Simulation summary

r2SCAN+rVV10//rev-vdW-DF2 predicts that the reaction NH3* → NH2* + H* on Mo(110) precovered with 7.1 NH per nm² (1.12 nm² cell) (remark: the same calculation in rev-vdW-DF2 missed its lab check on clean surfaces' barriers; the layer has a lower arrangement that the search missed; counts from the reactant's rearranged layer; the search may have missed a lower arrangement of the layer) has a transition-state energy relative to the separately adsorbed products of 1.58 eV and a ΔΔE_TS (covered − clean, each vs. gas phase) of 0.29 eV.
DD-RSH-CAM predicts that C on O's site in rutile GeO2 in P42/mnm has a luminescence band width at room temperature for capture of a hole by the defect with charge -1 of 0.69 eV.
GGA-PBEsol gives a Pt atom occupying a Mo lattice site (Pt_Mo) in α-MoSi2 (remark: not checked against measurements) a V_rel of 2.5 Å³, a dE_f/dε for biaxial strain in the (001) plane, tension positive of -100 meV/% and a strain derivative of the defect formation energy under uniaxial tension along [100] of -37 meV/%.
HSE06 on r2SCAN geometries predicts that Ti_Al at the PSF on the (11-20) plane in AlN in P6_3mc, no. 186 (1/2[1-101] translation, in the +1 charge state) (remark: not checked against measurements) has a ΔE_seg (site adjacent to the fault plane, nearest position, negative = segregation favored) of -0.060 eV.
r2SCAN on HSE06 geometries predicts that a complex of a substitutional Zn impurity and the vacancy (Zn_Si–v_Si) in diamond cubic Si in Fd-3m, no. 227 (charge -1, spin 1/2, about Cs symmetry, nucleus: Zn with 6 Si at 2.72 to 2.78 Å, part of the defect, 2.78 Å from the atom with the most spin) has a ⁶⁷Zn quadrupolar coupling constant C_Q of -4.49 MHz and a spin-up minus spin-down electron count in the atom's Voronoi cell of 0.002 electrons.
r2SCAN-D4//ωB97X-D3(BJ) predicts that gaseous Ti(NMe2)2⁻ (doublet, anion of: bis(dimethylamido)titanium) has an electronic energy of the S = 3/2 state relative to the S = 1/2 state of 0.20 eV.
HSE06 ΔSCF gives an O atom (bonded to 3 Al at 1.79 to 1.82 Å; 4.4 Å from the defect's centre; 0.8 Å into the amorphous Al2O3 from the interface) at an O vacancy (charge 0; 5.1 Å into the amorphous Al2O3 from the interface) in a stack of amorphous Al2O3 film on amorphous InGaZnO4 (remark: atoms' shifts narrowly missed their lab check; one small model of the interface) an O 1s BE shift vs. the same atom without the defect of -0.15 eV.
DD-r2SCAN predicts that a substitutional Ga impurity (Ga_C) in C in Fd-3m, no. 227 (total magnetic moment 2 μB for q = +1 and 1 μB for q = 0) has a configuration-coordinate difference ΔQ between the q = +1 and q = 0 equilibrium geometries of 0.57 amu^½ Å and a largest atomic displacement between the +1 and 0 charge states of 0.05 angstrom.
r2SCAN+rVV10 predicts that an Ag cluster (n = 6) deposited on α-cristobalite SiO2(101) with 4.9 Q³ (single) silanols per nm² (most favorable adsorption geometry found, cluster unreacted with the surface) (remark: this method missed its lab check) has an energy released per atom when isolated adatoms aggregate into the cluster (positive if exothermic) of 1.41 eV, a single-atom removal energy, referenced to an isolated adatom on the surface of 2.18 eV, an energy per atom above the bulk-metal reference of 1.35 eV, an E_b = (E_slab + n E_atom − E_cluster/slab)/n of 1.82 eV, a splitting energy into 4-atom + 2-atom adsorbed clusters of 1.81 eV and a splitting energy into 3-atom + 3-atom adsorbed clusters of 2.74 eV.
rev-vdW-DF2 gives cleavage of bromine from surface-bound TiBr2, with TiBr and Br both staying adsorbed, on C54-TiSi2(111) terminated by silicon a d_TS(Ti-Br), breaking bond of 3.43 angstrom, a modulus of the imaginary harmonic frequency of the transition structure on a rigid slab of 69 1/cm, a q_Bader(ads) at the TS of 0.20 e and a change in forward activation energy on including zero-point energy of 0.00 eV.
vdW-DF2 gives SF6 on the bare titanium (0001) surface (coverage 0.84 per nm², reacted: split into SF (on Ti) and 5 × F (on Ti), 5 S-F bonds opened) (remark: the same calculation in r2SCAN+rVV10 missed its lab check; other products may be lower) a reactive adsorption energy relative to the gas-phase molecule (negative = exothermic) of -21.54 eV.
transition-state theory on rev-vdW-DF2//r2SCAN+rVV10 predicts that the reaction C8H17S* → C8H16 + SH* at a full inhibitor layer of 1-octanethiol (bound by OctSH + OH* → C8H17S* + H2O; 4.5 per nm²) on a-Al2O3 slab with 7.2 surface OH per nm² (1.11 nm² surface unit cell) (remark: r2SCAN+rVV10 missed its lab check on layers' densities and losses; one patch of a glass that a learned potential made; the loss may only thin the layer; the slab has a lower form; with estimated vibrations) has a lg(r_net / s⁻¹) per site, competing pathways excluded, T = 150 °C of -11.2, a lg(r_net / s⁻¹) per site, competing pathways excluded, T = 250 °C of -6.4, a lg(r_net / s⁻¹) per site, competing pathways excluded, T = 350 °C of -3.2 and a lg(r_net / s⁻¹) per site, competing pathways excluded, T = 450 °C of -0.9.
scalar-relativistic r2SCAN gives an isolated neutral Sr–Au atom pair (lowest electronic state found, classical scattering, repulsive part of the potential, vs. center-of-mass energy) (remark: not checked against measurements) a momentum-transport cross section for collisions at 100 eV of 5.18 Å², a momentum-transport cross section for collisions at 300 eV of 3.38 Å², a momentum-transport cross section for collisions at 1000 eV of 1.96 Å² and a momentum-transport cross section for collisions at 3000 eV of 1.08 Å².
LDA gives wurtzite Al0.67Sc0.33N with Ga on 8.33% of the cation sites ((0001) film at +1% biaxial strain, one quasi-random Al28Sc16Ga4N48 cell) (remark: not checked against measurements) a √(C_33^D/ρ) of 8.13 km s⁻¹.
rev-vdW-DF2 predicts that (CH3)2NNH2 adsorbed on Ru(0001) (remark: this method missed its lab check) has a surface binding energy of the adsorbate, E_b (negative if bound) of -1.81 eV and a formation energy relative to CH4(g), NH3(g) and H2(g) of 1.58 eV.
HSE06 on r2SCAN geometries predicts that an In atom (neighbours O at 2.10, 2.14, 2.19 and 2.37 Å; nearest metal In at 3.06 Å; 2.04 Å from the defect) with the most spin in its sphere at an O vacancy (charge +1; the missing O was bonded to 3 In; nearest metals In at 2.0 Å, In at 2.3 Å, In at 2.4 Å, Ga at 3.3 Å and Ga at 3.7 Å) in amorphous InGaZnO4 of low density (4.75 g/cm³) (remark: not checked against measurements; a learned potential made the glass; this method's Ga and In couplings were 30 to 70% too small in two measured radicals; the isotropic part lacks core polarization; this form is never the stable one in HSE06) has an isotropic hyperfine parameter a for In-115 of 4124 MHz, a smallest-magnitude eigenvalue of the In-115 hyperfine matrix of 4056 MHz, a middle eigenvalue of the In-115 hyperfine matrix (ordered by magnitude) of 4063 MHz and a ¹¹⁵In HFCC (largest-magnitude principal component) of 4253 MHz.
r2SCAN+rVV10 gives HfBr4/β-Si3N4(0001) with 6.0 F nm⁻² and 6.0 NH nm⁻² (adsorbed without dissociation, 0.67/nm²) a net Bader charge of the adsorbate of 0.06 e and a change in vacuum level on adsorption of 0.39 eV.
ωB97M-V/SMD//B3LYP-D4 with no outer waters predicts that [VOF(H2O)4]⁺ in aqueous solution (distorted octahedral, S = 1/2) has an IAO net charge q(V) of 1.47 e, a fluorine ligand partial charge from intrinsic atomic orbital analysis of -0.62 e, a mean IAO charge of the aqua ligands of 0.17 e, an O(oxo) IAO charge of -0.52 e, an IAO partial charge of the most positively charged hydrogen atom of 0.448 e and an electron spin population at the vanadium centre of 1.11.
ωB97M-V//PBE0-D3(BJ) predicts that the gas-phase reaction SeBr2 + NH3 → SeBr(NH2) + HBr (remark: not checked against measurements; the barrier from the reactants' complex may be much higher) has a one-step activation enthalpy at 298 K relative to the separated reactants of 31.0 kJ mol⁻¹, a Δ‡G (one step, 298 K, 1 bar, from separated reactants) of 76 kJ mol⁻¹, a Δ‡G (one step, 500 K, 1 bar, from separated reactants) of 108 kJ mol⁻¹ and a Δ‡G (one step, 700 K, 1 bar, from separated reactants) of 140 kJ mol⁻¹.
r²SCAN predicts that HfO2:Sm (Pca2₁, 18.8% cation-site substitution, 4.69% of O sites vacant for charge balance) (no applied stress, random alloy modelled by one Hf26Sm6O61 SQS, single-domain, axis convention: 1 the longest axis, 3 parallel to P on the fluorite-referenced branch) (remark: not checked against measurements; the polar phase is strongly distorted) has a piezoelectric modulus e33 of -0.54 C/m², a piezoelectric modulus e31 of -0.50 C/m², a piezoelectric modulus e32 of -0.47 C/m², a piezoelectric modulus e15 of 0.14 C/m² and a piezoelectric modulus e24 of 0.57 C/m².
scalar-relativistic LDA gives an isolated neutral In–Au atom pair (different orbitals for different spins, lowest state found) (remark: unlike r2SCAN's) a net unpaired electron count at an internuclear distance of 0.6 Å of 2.
HISS predicts that a Ge dangling bond (backed by two Ge and one O) with B in place of the Ge near the interface of Al2O3 on Ge(001) (depth 0.8 Å in the Ge, upper (001) face against Al2O3, interface 1) (remark: one site in one model; the defect moves or rebonds away from this site; not checked against measurements) has a passivation reaction energy (negative if exothermic) exchanging atoms with α-rhombohedral B and Ge (Fermi level at mid-gap of Ge) of -0.56 eV.
r2SCAN-D4//ωB97X-D3(BJ) predicts that the gas-phase dissociative ionization e⁻ + IrO2Cl2 → IrO2Cl⁺ + Cl + 2 e⁻ (remark: not checked against measurements) has a thermodynamic threshold (T = 0 K) of 11.77 eV.
RPBE-D3//r2SCAN+rVV10 gives HfCp2Me2 adsorbed on bare Cu2O(111) (adsorbed without dissociation, 0.81/nm²) (remark: not checked against measurements; the surface is metastable, as it has a lower form; at best metastable, as a reacted form is lower in r2SCAN+rVV10) an adsorption energy, negative when adsorption is favourable of -1.93 eV.